First-principles data

## In3AlAs4(11-20) surface (No. 156), thickness t = 10.5 Å
HISS results
calculated band gap: 1.92 eV

## TiRh2Si (I4/mmm), (100) surface, 7.8 Å film
rVV10 results
remark: doubtful: it includes the strain energy of another functional's geometry
surface energy: 2.20 J/m2